triclinic V4CaO8 [No. 1], neutral vanadium vacancy (site 2 of 4), 26 atoms/cell by r²SCAN -> average displacement of first-nearest-neighbor atoms away from the defect site 0.136 Å
orthorhombic ordered Mg0.125Cd0.875Te [No. 42], neutral Te vacancy (site 3 of 4), 32 atoms/cell by HSE06 -> average displacement of first-nearest-neighbor atoms away from the defect site -0.153 Å, maximum atomic displacement in the host lattice 0.898 Å